Computed values

## roquesite (CuInS2), substitutional Mo on the Cu site (Mo(Cu)), 12.5% Mo-doped
DFT-LDA results
calculated gap between filled and empty levels: 0.000 eV

## monoclinic SrCaSiO4 (space group P21/m), substitutional Sb on the Si site (Sb(Si)), site fraction 1/4
GW (G0W0@r²SCAN) results
calculated gap between filled and empty levels: 2.876 eV

## monoclinic Sr2LuBiO6 (space group C2/m)
DFT (PBEsol) results
calculated gap between filled and empty levels: 1.843 eV

## triclinic CuHgF5 (space group P-1)
HISS results
calculated gap between filled and empty levels: 2.902 eV
largest spin moment on one atom: 1.338 μB

## B2 ScIr (space group Pm-3m)
HSE06 hybrid DFT results
calculated gap between filled and empty levels: 0.000 eV

## perovskite YScO3, substitutional Ti on the Sc site (Ti(Sc)), site fraction 1/8
CAM-B3LYP results
calculated gap between filled and empty levels: 6.184 eV
net spin moment of the cell: 1 μB
largest spin moment on one atom: 0.754 μB

## pyrite-type PdN2 (space group Pa-3), substitutional Co on the Pd site (Co(Pd)), site fraction 1/16
N12 results
calculated gap between filled and empty levels: 0.000 eV

## orthorhombic SiS2 (space group Ibam), substitutional Pt on the Si site (Pt(Si)), site fraction 1/16
DFT-LDA results
calculated gap between filled and empty levels: 0.901 eV

## monoclinic MgCd3Zn2O6 (space group Pm), substitutional Al on the Zn site (Al(Zn)) (site 1 of 2), site fraction 1/4
DFT (PBEsol) results
calculated gap between filled and empty levels: 0.000 eV

## In6NP2As3 (space group P1), Se substituting for As (site 1 of 3), 1 in 12
HSE06 hybrid DFT results
calculated gap between filled and empty levels: 0.000 eV

## KLiCd3O4 (space group Cm), P substituting for O (site 1 of 4), 1 in 12
DFT (PBEsol) results
calculated gap between filled and empty levels: 0.204 eV

## monoclinic GaAl4NAs4 (space group Cm), neutral vacant Al site (Va(Al)) (site 1 of 4), supercell size: 50 atoms
DFT-LDA results
calculated gap between filled and empty levels: 0.000 eV

## wolframite-type GaTaO4, substitutional Ag on the Ga site (Ag(Ga)), site fraction 1/4
SCAN0 results
calculated gap between filled and empty levels: 2.862 eV
net spin moment of the cell: 2 μB
largest spin moment on one atom: 0.905 μB

## chalcopyrite ZnSnAs2, substitutional Ta on the Zn site (Ta(Zn)), site fraction 1/8
AK13 results
remark: doubtful: the moment doesn't fit the electron count, so bands are partly filled on this k-mesh
calculated gap between filled and empty levels: 0.000 eV

## MgSiO3 post-perovskite (space group Cmcm), Bi substituting for Si, 25% Bi
evGW0@r²SCAN results
calculated gap between filled and empty levels: 2.963 eV

## GaAl3Sb4 (space group I-42m), neutral Sb vacancy, 32-atom cell
DFT-LDA results
calculated gap between filled and empty levels: 0.000 eV